First-principles data

We ran r2SCAN on the point defect Y_Co (q = 0) (site 5 of 5) in Co9 Y1 Zr2 (space group R3m, #160) (36-atom cell, from the pure elements) (remark: doubtful) and found that its defect formation energy is 2.52 eV. We ran r2SCAN+rVV10 on the point defect Va_In (q = 0) (site 3 of 3) in Al2 In3 P4 Sb1 (space group Cm, #8) (30-atom cell, from the pure elements) and found that its defect formation energy is 4.36 eV. We ran r2SCAN on the point defect Va_O (q = 0) (site 2 of 2) in Mg1 O2 Zn1 (space group Pmc21, #26) (32-atom cell, from the pure elements) and found that its defect formation energy is 5.26 eV. When the point defect Va_F (q = 0) (site 1 of 4) in F6 In1 Ti1 Tl1 (space group Cm, #8) (36-atom cell, from the pure elements) is calculated with r2SCAN, the defect formation energy is 5.04 eV.